Computed values

| crystal | space group | theory | D$_{calc}$ [g/cm^3] | nearest-neighbor distance averaged over all atoms [Å] | unit-cell parameter a [Å] | b [Å] | c-axis length [Å] | lattice angle β of the conventional cell [deg] |
|---|---|---|---|---|---|---|---|---|
| Co$_5$Ni$_3$Ti$_6$Zn$_2$ | Pm | DFT (PBEsol) | 7.440 | 2.459 | 7.137 | 4.108 | 7.181 | 109.6 |